Computed values

compound & space group & case & method & result \\
\hline
rhombohedral W$_{3}$Re & #166 & (0001) face, 4.5 Å thick film & r2SCAN & density of states within about 0.2 eV of the Fermi level 1.133 states/eV per atom \\
hexagonal TiSSe & #186 & freestanding sheet, layer count 4 & optB88-vdW & density of states within about 0.2 eV of the Fermi level 0.194 states/eV per atom \\
hexagonal MoRu & #187 & (11$\bar{2}$0) face, 8.2 Å thick film & PBE & density of states within about 0.2 eV of the Fermi level 0.949 states/eV per atom \\
GdFeO3-type SrRuO$_{3}$ & - & (001) face, 11.2 Å thick film & PBE & density of states within about 0.2 eV of the Fermi level 0.406 states/eV per atom; spin polarisation near the Fermi level -49.87 % \\
HfWO4 & Pmmm & (010) surface, 10.3 Å film & PBEsol & density of states within about 0.2 eV of the Fermi level 0.656 states/eV per atom \\
Bi2Te3-type In$_{2}$Te$_{3}$ & - & freestanding sheet, 1-layer slab & PBE+D3(BJ) & density of states within about 0.2 eV of the Fermi level 0.397 states/eV per atom \\
rocksalt TaC & #225 & (110) face, 9.4 Å thick film & r2SCAN+rVV10 & density of states within about 0.2 eV of the Fermi level 0.340 states/eV per atom \\
hexagonal HfZrN$_{2}$ & #187 & (11$\bar{2}$0) face, 7.9 Å thick film & PBEsol & density of states within about 0.2 eV of the Fermi level 0.541 states/eV per atom \\